Calculated properties

Task: estimate the r2SCAN+rVV10 result for the band of the antisymmetric Si-N stretch of NH bonded to two Si (one mode per cell) at the reacting site after the step N-H* + Si(nPr)Cl3 → N-Si(nPr)Cl2* + HCl on β-Si3N4(0001) with 6.0 NH2 and 6.0 NH per nm² (1.5 nm² cell) (remark: the product may have lower forms).
Answer: average length of the bonds undergoing the stretching vibration 1.697 angstrom, k∥ (Cartesian, interatomic, along the bond) 22.3 eV/Å² and assigned motion's contribution to the vibrational band 62 %

Q: What does a collision-limit estimate on ωB97M(2)//PBE0-D3(BJ) give for the gas-phase reaction [LiBr]2 → 2 LiBr (remark: not checked against measurements)?
A: The log10 of the upper limit to the high-pressure-limit rate constant (s⁻¹) at 200 °C is -5.6, the log10 of the upper limit to the high-pressure-limit rate constant (s⁻¹) at 300 °C is -1.8 and the log10 of the upper limit to the high-pressure-limit rate constant (s⁻¹) at 400 °C is 0.9.

Task: estimate the rev-vdW-DF2//r2SCAN+rVV10 result for MoF6 on amorphous SiO2 carrying OSiMe3 and OH at 2.1 and 2.1 per nm², respectively (molecularly adsorbed at 0.69 per nm²) (remark: not checked against measurements; distant slab atoms move, so it may depend on the cell's size; one small patch, and a learned potential made the glass; the surface is metastable, as it has a lower form; at best metastable, as a reacted form is lower in r2SCAN+rVV10).
Answer: adsorption energy (negative if bound) -0.21 eV

Q: What does DFT (r2SCAN) give for a Zn atom (bonded to 4 O; 3.56 Å from the defect) at an O vacancy holding one H (charge +1; as H on metal; the missing O was bonded to 2 Ga and 1 Zn; nearest metals Ga at 1.7 Å, Zn at 2.9 Å, Ga at 3.0 Å, Zn at 3.4 Å and Zn at 3.4 Å) in Ga-Zn-O in the amorphous phase (Ga:Zn at. ratio 1:2) (remark: not checked against measurements; a learned potential made the glass; without the cell's charged background, about 0.2 eV higher per unit of positive charge; with the core hole its sign may differ)?
A: The initial-state contribution to the Zn 1s binding energy shift from the average over Zn atoms in the defect-free film is 0.22 eV and the initial-state chemical shift of the Zn 1s XPS binding energy from the same atom's defect-free value is -0.15 eV.

Task: estimate the optB88-vdW//rev-vdW-DF2 result for CrB-type TaB (remark: not checked against measurements).
Answer: harmonic formation enthalpy at 298 K -0.774 eV per atom

Task: estimate the scalar-relativistic LDA result for a single gas-phase pair of neutral Lu and Bi atoms (classical trajectories on the repulsive branch of the lowest potential curve found, at the stated c.m. energy) (remark: not checked against measurements).
Answer: diffusion cross-section Q⁽¹⁾ at E = 100 eV 5.93 Å², diffusion cross-section Q⁽¹⁾ at E = 300 eV 3.86 Å², diffusion cross-section Q⁽¹⁾ at E = 1000 eV 2.26 Å² and diffusion cross-section Q⁽¹⁾ at E = 3000 eV 1.32 Å²

Task: estimate the r2SCAN ΔSCF result for a vacancy of Mo next to a vacancy of S in 2H-MoS2 (space group P63/mmc) (2H polytype, at the measured lattice, charge 0, atom: S with 2 Mo at 2.35 to 2.36 Å, 2.5 Å from the defect) (remark: such values missed their lab check, which had only other elements).
Answer: S 2p core-electron binding energy shift (ΔCEBE) relative to the pristine lattice -1.11 eV, S 2p initial-state CLS vs. defect-free bulk -0.79 eV and final-state contribution to the S 2p core-level shift relative to the perfect crystal -0.32 eV

Task: estimate the r2SCAN+rVV10 result for a Se vacancy with added 2 F near the interface of amorphous HfO2 on monolayer WSe2 (1.6 Å into the monolayer WSe2 from interface 1) (remark: one site in one model; not checked against measurements).
Answer: binding energy (positive if bound) relative to 2 separate atoms of interstitial F 1.8 Å into the amorphous HfO2 (Fermi level at the VBM of monolayer WSe2) 1.67 eV, binding energy (positive if bound) relative to 2 separate atoms of interstitial F 1.8 Å into the amorphous HfO2 (Fermi level at mid-gap of monolayer WSe2) 0.26 eV and binding energy (positive if bound) relative to 2 separate atoms of interstitial F 1.8 Å into the amorphous HfO2 (Fermi level at the CBM of monolayer WSe2) -1.05 eV

Q: What does CCSD(T)//ωB97X-D3(BJ) give for the gas-phase EI fragmentation PtOBr2 + e⁻ → [PtBr2]⁺ + O + 2e⁻ (remark: not checked against measurements; a ground state's spin is unsure)?
A: The 0 K thermochemical threshold energy is 12.57 eV.

Task: estimate the transition-state theory on r2SCAN+rVV10 result for (benzene)(1,3-cyclohexadiene)ruthenium adsorbed on a full inhibitor layer of butanethiol (bound by BuSH → C4H9S* + ½ H2; 5.7 per nm²), less one molecule per cell, on bare Ru(0001) surface (surface cell area 1.57 nm²) (remark: not checked against measurements; with estimated vibrations).
Answer: Arrhenius desorption activation energy of the intact molecule at 250 °C 0.55 eV, lg(A/s⁻¹) for desorption of the undissociated molecule, T = 250 °C 17.9, lg(k_des/s⁻¹), molecular desorption, T = 150 °C 11.4 and lg(k_des/s⁻¹), molecular desorption, T = 250 °C 12.6

Task: estimate the r2SCAN+rVV10 result for wurtzite-type Ga0.75Sc0.25N with lutetium substituted on 12.5% of the cation sites (unstressed, disorder represented by a single Ga30Sc12Lu6N48 quasirandom cell).
Answer: ECN of Ga 4.0, mean bond length around Ga 1.963 angstrom, ECN of Lu 4.0, mean bond length around Lu 2.164 angstrom, ECN of Sc 4.0 and mean bond length around Sc 2.087 angstrom

Task: estimate the ωB97M-V//ωB97X-D3(BJ) result for the gas-phase dissociation Al(OSiH3)⁺ → Al⁺ + SiH3O (remark: not checked against measurements).
Answer: ΔE_diss(0 K) 2.63 eV